Simulation summary

Sc₅CSe₄ (I4/m), substitutional bromine on the selenium site, 1/12 substitution / HSE03 / density of states within about 0.4 eV of the Fermi level: 0.424 states/eV per atom
MnPdCu4 (F-43m), Mg substituting for Mn, 1 in 4 / r2SCAN / density of states within about 0.4 eV of the Fermi level: 0.375 states/eV per atom / spin polarisation near the Fermi level: -9.06 % / net spin moment of the cell: 13.78 μB / largest spin moment on one atom: 4.345 μB
AgCu₂Al₄ (R3̄m), substitutional zinc on the aluminum site (next to 12 Al), 1/16 substitution / mBEEF / density of states within about 0.4 eV of the Fermi level: 0.263 states/eV per atom
Y₃CTe (Cmcm) / AM05 / density of states within about 0.4 eV of the Fermi level: 0.781 states/eV per atom
NbVAl2 (P4/mmm), Cr substituting for V, 25% Cr / PBEsol / density of states within about 0.4 eV of the Fermi level: 0.719 states/eV per atom / spin polarisation near the Fermi level: 6.71 % / net spin moment of the cell: 1.063 μB / largest spin moment on one atom: 1.113 μB
Ta3WS6Se2 (Imm2), neutral Se vacancy, 24-atom cell / optPBE-vdW / density of states within about 0.4 eV of the Fermi level: 0.360 states/eV per atom
Sr₂CuGa (R3m), substitutional zirconium on the strontium site (site 1 of 2), 1/14 substitution / r2SCAN / density of states within about 0.4 eV of the Fermi level: 0.757 states/eV per atom
A15 Mo₃Si, substitutional platinum on the silicon site, 1/8 substitution / HSE06 / density of states within about 0.4 eV of the Fermi level: 0.403 states/eV per atom
VMn₂As (Fm3̄m), substitutional phosphorus on the arsenic site, 1/8 substitution / r2SCAN+SOC / density of states within about 0.4 eV of the Fermi level: 0.350 states/eV per atom
Ca₂PtNi₃ (R3̄m), neutral nitrogen at an interstitial site, 24-site supercell / MS2 / density of states within about 0.4 eV of the Fermi level: 0.651 states/eV per atom
La₅Ga₂Sn (I4/mcm), neutral tin-on-lanthanum antisite (6-fold site), 32-site supercell / MS0 / density of states within about 0.4 eV of the Fermi level: 0.873 states/eV per atom
Hf₂Zr₂O (P4/mmm), neutral hafnium vacancy (14-fold site), 40-site supercell / BEEF-vdW / density of states within about 0.4 eV of the Fermi level: 0.851 states/eV per atom
Ta₆MoW₄Co (Imm2) / HSE12 / density of states within about 0.4 eV of the Fermi level: 0.441 states/eV per atom / energy of mixing from Ta6Mo5Co and Ta6W5Co in the Immm structure: 6.835 meV/atom
TiNb₂Pt (P4₂/mmc), substitutional tungsten on the titanium site, 1/8 substitution / PBEsol / density of states within about 0.4 eV of the Fermi level: 0.914 states/eV per atom
Pt₃Cu₈ (C2/m), neutral carbon at an interstitial site, 33-site supercell / r2SCAN+SOC / density of states within about 0.4 eV of the Fermi level: 0.367 states/eV per atom
Ta₂TiC₃ (Pmmm) / WC / density of states within about 0.4 eV of the Fermi level: 0.314 states/eV per atom